Simulation summary

| Crystal | Symmetry | Case | Method | Remark | Result |
|---|---|---|---|---|---|
| NaGe5 | P-421m | -1% [110] uniaxial strain | DFT (r2SCAN) | - | calculated bandgap 0.00 eV |
| CsRbSn2Cl6 | P4/mmm | - | DFT (PBEsol) | - | effective mass of electrons 0.13 mₑ |
| GeSi5N8 | Pm | +1% [010] uniaxial strain | DFT (r2SCAN) | - | hole effective mass (harmonic mean over directions) 1.044 mₑ; E_strain 1.859 meV atom⁻¹; uniaxial stress (tension positive) 5.207 GPa |
| Mn2Fe3PdNi4 | P4mm | - | MACE-MPA-0 (machine-learned potential) | - | atomic volume 12.3 Å3/atom |
| PbAl2S4 | Cccm | +2% biaxial strain in the (001) plane, other dimensions held | DFT (PBEsol) | - | effective mass of electrons 0.56 mₑ |
| Bi2O3 | Fdd2 | - | DFT (PBEsol) | - | longest O bond length in the first coordination shell 2.261 Å |
| In3AlP2As2 | R3m | - | TPSS | doubtful: it includes the strain energy of another functional's geometry | formation enthalpy -0.26 eV atom⁻¹ |
| SnHgSeTe | Pmm2 | -2% [001] uniaxial strain | SCAN | - | near-Fermi-level density of states (DOS, window half-width ≈ 0.2 eV) 0.208 states/eV per atom; avg. Fermi velocity vF 7.281 10⁵ m/s |
| InGa3Sb4 | I-42m | I-42m ordering | DFT (PBEsol) | - | atomic volume 30.0 Å3/atom |
| In2Ga2N3Sb | Pm | - | DFT (PBEsol) | - | atomic volume 16.4 Å3/atom |
| CaCO3 | Pnma | - | r²SCAN+D3(BJ) | doubtful | hole effective mass (harmonic mean over directions) 2.778 mₑ |
| Ag2CoSi2O6 | Fdd2 | - | DFT (r2SCAN) | - | highest spin moment of any atom 2.650 μB |